ωB97M-V//ωB97X-D3(BJ) predicts that the gas-phase dissociative electron attachment e⁻ + Mo(iPrCp)H2 → Mo(iPrCp)H + H⁻ (remark: not checked against measurements; a ground state's spin is unsure) has a thermochemical threshold energy at 0 K of 2.07 eV.

PBE0-D3(BJ)//ωB97X-D3(BJ) gives the gas-phase dissociative electron attachment e⁻ + Sn(dmamp)2 → Sn(dmamp) + dmamp⁻ (dmamp: 1-dimethylamino-2-methyl-2-propoxo) (remark: not checked against measurements) a thermochemical threshold energy at 0 K of 1.99 eV.

ωB97M-V//ωB97X-D3(BJ) predicts that the gas-phase dissociative electron attachment e⁻ + AlH(NEtMe2) → AlH⁻ + NEtMe2 (remark: not checked against measurements) has a thermochemical threshold energy at 0 K of 0.64 eV.

ωB97M-V//ωB97X-D3(BJ) gives the electron-impact fragmentation of WCl<sub>3</sub>Br gas into the cation WCl<sub>2</sub>Br⁺ and the atomic anion Cl⁻ (remark: not checked against measurements; a ground state's spin is unsure) a thermochemical threshold energy at 0 K of 8.45 eV.

r2SCAN-D4//ωB97X-D3(BJ) predicts that the gas-phase ion-pair formation e⁻ + BCl2(OtBu) → BCl(OtBu)⁺ + Cl⁻ + e⁻ (remark: not checked against measurements) has a thermochemical threshold energy at 0 K of 7.55 eV.

r2SCAN-D4//ωB97X-D3(BJ) predicts that the gas-phase dissociative ionization e⁻ + GeS2 → GeS + S⁺ + 2 e⁻ (remark: not checked against measurements) has a thermochemical threshold energy at 0 K of 13.26 eV.

ωB97M-V//ωB97X-D3(BJ) gives the gas-phase dissociative electron attachment e⁻ + SiH2(NHtBu)2 → SiH2(NHtBu)⁻ + NHtBu (remark: not checked against measurements) a thermochemical threshold energy at 0 K of 3.19 eV.

B2GP-PLYP-D3(BJ)//ωB97X-D3(BJ) predicts that the reaction V(SH)<sub>4</sub>(g) + e⁻ → V(SH)<sub>3</sub>(g) + SH⁻(g) (remark: not checked against measurements) has a thermochemical threshold energy at 0 K of 0.89 eV.

PBE0-D3(BJ)//ωB97X-D3(BJ) predicts that the gas-phase dissociative ionization e⁻ + IrCp(CO)(NCMe) → Ir(CO)(NCMe)⁺ + Cp + 2 e⁻ (NCMe: acetonitrile) (remark: not checked against measurements) has a thermochemical threshold energy at 0 K of 10.34 eV.

r2SCAN-D4//ωB97X-D3(BJ) gives the gas-phase dissociative electron attachment e⁻ + ZrHCl2 → ZrHCl + Cl⁻ (remark: not checked against measurements) a thermochemical threshold energy at 0 K of 1.75 eV.

r2SCAN-D4//ωB97X-D3(BJ) gives the gas-phase dissociative electron attachment e⁻ + HfCp(NH2) → HfCp⁻ + NH2 (remark: not checked against measurements) a thermochemical threshold energy at 0 K of 3.88 eV.

B2GP-PLYP-D3(BJ)//ωB97X-D3(BJ) predicts that the gas-phase dissociative electron attachment e⁻ + AlMe2(NH2) → AlMe2⁻ + NH2 (remark: not checked against measurements) has a thermochemical threshold energy at 0 K of 3.85 eV.